DFT results

- reaction Ru(PhEt)(chd)* → Ru(cyclo[CH2CHCHCHCHCH])(PhEt)* + H* on Ru(0001) precovered with 7.5 CO per nm², 1.59 nm² cell, PhEt: ethylbenzene, chd: 1,3-cyclohexadiene: harmonic transition-state theory on rev-vdW-DF2 (remark: this method missed its lab check on clean surfaces' barriers; any barrier to entering the layer is left out; may be too fast, as any rise to the separated fragments isn't counted) log10 of the reactive sticking coefficient at 300 °C, neglecting site blocking by the layer 0.0
- elementary step CH3CH(CH3)OH* ⟶ CH3CH(CH2)OH* + H* on a Rh(111) surface precovered with hexafluoroacetylacetonate at 1.3 nm⁻², 1.57 nm² cell, hfac: hexafluoroacetylacetonate: harmonic transition-state theory on rev-vdW-DF2 (remark: this method missed its lab check on clean surfaces' barriers; any barrier to entering the layer is left out; may be too fast, as any rise to the separated fragments isn't counted) log10 of the reactive sticking coefficient at 300 °C, neglecting site blocking by the layer 0.0
- reaction (CH3)2NNH2* → N(CH3)2* + NH2* on Mo(110) precovered with 1.1 PhMe per nm², cell cross-section 1.75 nm^2: harmonic transition-state theory on r2SCAN+rVV10//rev-vdW-DF2 (remark: the same calculation in rev-vdW-DF2 missed its lab check on clean surfaces' barriers; any barrier to entering the layer is left out; may be too fast, as any rise to the separated fragments isn't counted) log10 of the reactive sticking coefficient at 300 °C, neglecting site blocking by the layer 0.0
- the reaction Si2Cl6* → 2 SiCl3* on Si-terminated Mo3Si(110) precovered with 3.0 PF3 per nm², 1.35 nm² cell: harmonic transition-state theory on optB88-vdW//rev-vdW-DF2 (remark: the same calculation in rev-vdW-DF2 missed its lab check on clean surfaces' barriers; the layer rearranges into a higher form than its reference, and a lower one may exist; any barrier to entering the layer is left out; only an estimate, as no saddle converged; may be too fast, as any rise to the separated fragments isn't counted) log10 of the reactive sticking coefficient at 300 °C, neglecting site blocking by the layer -3.4